Calculated properties

Formula & Symmetry & System & Theory & Remark & ¹⁹F principal hyperfine coupling constant (smallest in magnitude) [MHz] & Intermediate-magnitude principal value of the ¹⁹F hyperfine tensor [MHz] & ¹⁹F principal hyperfine coupling constant (largest in magnitude) [MHz] & Core-polarization contribution to the isotropic ¹⁹F hyperfine constant [MHz] \\
\hline
ZrHfO4 & Pc & nitrogen dopant on an oxygen site adjacent to a fluorine dopant on an oxygen site (N_O–F_O), polar orthorhombic phase, Hf and Zr in alternate (001) planes, charge -1, spin 1/2, on the O site with 1 Hf and 2 Zr at a mean 2.11 Å and the O site with 2 Hf and 2 Zr at a mean 2.19 Å, about C1 symmetry, nucleus: F with 2 Zr at 2.17 to 2.33 Å and 1 Hf at 2.25 Å, part of the defect, 2.17 Å from the atom with the most spin & HSE06 & in a test radical the isotropic part was over 25% off the all-electron value & -12.1 & -13.0 & 13.9 & -2.16 \\
HfO2 & Pca2_1 & fluorine dopant on an oxygen site adjacent to a fluorine dopant on an oxygen site (F_O–F_O), charge -1, spin 1/2, on the O site with 3 Hf at a mean 2.10 Å and the O site with 4 Hf at a mean 2.18 Å, about C1 symmetry, nucleus: F with 3 Hf at 2.12 to 2.30 Å, 1 F at 2.24 Å and 2 O at 2.32 to 2.43 Å, part of the defect, 3.28 Å from the atom with the most spin & HSE06 & this charge is never the stable one; the electron may be partly the host's own; in a test radical the isotropic part was over 25% off the all-electron value & 59.5 & 60.7 & 94.4 & -3.93 \\
zinc-blende SiGe & - & oxygen interstitial defect adjacent to a fluorine interstitial defect (O_i–F_i), an ordered alloy, charge 0, spin 1/2, about Cs symmetry, nucleus: F with 1 Si at 1.69 Å, part of the defect, 4.48 Å from the atom with the most spin & HSE06 & this charge is never the stable one; sensitive to the k-mesh; in a test radical the isotropic part was over 25% off the all-electron value & 5.55 & 5.80 & 59.4 & -11.9 \\